Calculated properties

Calculations on Ge3La3Ru2 (space group C2/m, No. 12) with HSE06 yield a volume per atom of 23.7 Å3/atom. With r2SCAN, we obtain for KAg2TlSe2 (space group P-3m1) a heat of formation of -0.57 eV/atom. With LDA, we obtain for Te2W (space group P6_3/mmc, No. 194) (remark: doubtful: it includes the strain energy of another functional's geometry) a heat of formation of 0.02 eV/atom. In the lab, Te2W (Pmn21) shows a formation enthalpy of -38 kJ/mol (single crystal, 298.15 K, fluorine combustion calorimetry). With MACE-MPA-0 (machine-learned potential), we obtain for SbGaO2Se (space group P4mm) (+0.75% biaxial strain in the (001) plane) a volume per atom of 17.2 Å3/atom. With LDA, we obtain for C7H6N4Se (space group P-1, No. 2) a hole conductivity effective mass (directional harmonic mean) of 2.385 m₀. Calculations on Fe5Hf (space group F-43m, No. 216) with LDA yield a polycrystalline P-wave velocity of 5.579 km s⁻¹, a speed of sound (shear waves, polycrystal) of 2.961 km s⁻¹ and a ΘD (elastic) of 430.6 K. With r2SCAN, we obtain for FePd3Pt5 (space group Imm2, No. 44) (alternating spin-up and spin-down (110) planes) a volume per atom of 14.9 Å3/atom. With SevenNet-0 (machine-learned potential), we obtain for Al2As5BGa2 (space group R3m, No. 160) ([0001] axis strained uniaxially by -1.2%) a volume per atom of 21.3 Å3/atom.